Within r²SCAN, a Zn atom (bonded to 4 O at 1.91 to 2.11 Å) in In-Ga-Zn oxide (amorphous, 1:3:6 metal atomic ratio) (defect-free, quenched sample 4) (remark: such values missed their lab check; a learned potential made the glass) is found to have a ⁶⁷Zn NQCC (C_Q) of 35.9 MHz and a quadrupolar asymmetry parameter ηQ of 0.43.

Within r²SCAN, a Zn atom (bonded to 4 O; 2.54 Å from the defect) at interstitial H (charge -1; as a hydroxyl; nearest metals Zn at 2.5 Å, In at 2.7 Å, Ga at 2.8 Å, In at 2.8 Å and In at 3.0 Å) in In-Ga-Zn oxide (amorphous, 1:3:2 metal atomic ratio) (remark: such values missed their lab check; a learned potential made the glass; metals trap two of the electrons, and in HSE06 such forms are almost never as stable as charge +1; includes a lasting rearrangement of the glass) is found to have a ⁶⁷Zn NQCC (C_Q) of -20.1 MHz and a quadrupolar asymmetry parameter ηQ of 0.65.

Within r²SCAN, a Zn atom (bonded to 4 O; 2.45 Å from the defect) at interstitial H (charge +1; as a hydroxyl; nearest metals Zn at 2.5 Å, Zn at 2.5 Å, In at 2.6 Å, Zn at 2.7 Å and Ga at 3.1 Å) in amorphous InGaZnO4 (remark: such values missed their lab check; a learned potential made the glass; includes a lasting rearrangement of the glass; the sign means little, as η is near 1) is found to have a ⁶⁷Zn NQCC (C_Q) of 29.7 MHz and a quadrupolar asymmetry parameter ηQ of 0.94.

A Zn atom (bonded to 4 O; 2.94 Å from the defect) at interstitial H (charge -1; as H on metal; nearest metals Zn at 1.6 Å, Zn at 1.9 Å, Zn at 2.4 Å, Zn at 2.4 Å and Zn at 2.9 Å) in a-In-Zn-O (cation ratio In:Zn = 1:5) was studied in r²SCAN (remark: such values missed their lab check; a learned potential made the glass; usually not the lowest form at this charge; the sign means little, as η is near 1), where its ⁶⁷Zn NQCC (C_Q) equals 35.4 MHz and its quadrupolar asymmetry parameter ηQ equals 0.96.